At the DFT-PBEsol level, the (11-20) surface of Rb2LiIrH6 (space group P-3m1) (8.9 Å film) shows a calculated Eg of 2.1 eV.
According to r2SCAN+rVV10, rhombohedral BaBiO₃ has an enthalpy of formation of -2.1 eV/atom.
According to DFT-PBEsol, the (110) V₂MoMn surface (space group Fm3̄m, no. 225) (6.2 Å thick film) has an average DOS within approximately ±0.2 eV of the Fermi level of 1.158 states/eV per atom, an electron spin polarization in an energy window around EF of -11.41 % and a maximum atom-resolved spin moment of 1.615 Bohr magnetons.
At the DFT-r2SCAN level, the (101̄0) LaScNi₂Ga₂ surface (space group P3̄m1, no. 164) (7.4 Å thick film) (remark: doubtful: the cells may differ in a second way, such as a distortion that only some of them made, so their differences needn't come from the stated change) shows a workfunction of 3.1 eV.